Calculated properties

* AgZnScF6 (P-31c): DFT (r2SCAN) elastic shear modulus 14.9 GPa, E-modulus 40.6 GPa, Poisson's ratio 0.37, ρ 4.30 g/cm3, bulk modulus of elasticity 42.2 GPa, universal anisotropy index A^U 1.5
* Ta2RuPt (C2/m): DFT (r2SCAN) average volume per atom 16.1 Å³/atom
* Cu2InGa2 (P63/mmc): DFT (r2SCAN) reflectivity at 450 nm 79 %, reflectivity at 550 nm 78 %, reflectivity at 633 nm 74 %, reflectivity at 650 nm 73 %
* Sc3Ga4 (I4/mmm): DFT (r2SCAN) unscreened plasma energy of the conduction electrons 4.30 eV, lowest of the three principal unscreened plasma energies 4.20 eV, lowest bulk plasmon energy 14.21 eV, αs (opaque sample) 45 %, visible transmittance T_vis at a film thickness of 10 nm 30 %, hyperbolic bandwidth 0.00 eV
* PdPtAl (Pnma): DFT (r2SCAN) interband ε2 at 3 eV 11, interband ε2 at 5 eV 6.1
* LiLa2AgO2S2 (P-4m2): DFT (r2SCAN) Ag 4d orbital occupancy per atom 9.8, Ag 4d-band center vs. VBM (occupied states) -3.61 eV, La 5d orbital occupancy per atom 1.2, La 5d-band center vs. VBM (occupied states) -3.09 eV, La 4f orbital occupancy per atom 0.2, La 4f-band center vs. VBM (occupied states) -2.24 eV
* BaPdPt (Imma): DFT (r2SCAN) reflectivity at 450 nm 42 %, reflectivity at 550 nm 55 %, reflectivity at 633 nm 54 %, reflectivity at 650 nm 54 %
* PbO (Cmcm): r2SCAN+rVV10 m*e (∥ layers) 0.34 m₀, n-type DOS effective mass 0.73 m₀, effective conduction band density of states (300 K) 1.5e+19 per cm³, CB1–CB2 separation 1.29 eV, hole effective mass mh* 0.80 m₀, in-plane hole effective mass 0.59 m₀
* Ca3PdBi3 (C2/m): r2SCAN+rVV10 partial DOS of Ca 3d states at EF per eV and Ca atom 0.21, partial DOS of Pd 4d states at EF per eV and Pd atom 0.29, partial DOS of Bi 6s states at EF per eV and Bi atom 0.023, partial DOS of Bi 6p states at EF per eV and Bi atom 0.47
* C9H11ClN4 (P-1): r2SCAN+rVV10 shortest C–H distance 1.09 Å, shortest C–N distance 1.16 Å, NN C–C separation 1.41 Å, shortest C–Cl distance 1.73 Å
* SrYAg10 (Pmmm): DFT (r2SCAN) mean Bader charge on strontium atoms 1.43 e, mean Bader charge on yttrium atoms 1.77 e, mean Bader charge on silver atoms -0.32 e
* Li3Pd4Ge (I4/mmm): DFT (r2SCAN) density of states at the Fermi energy 0.28 per eV per atom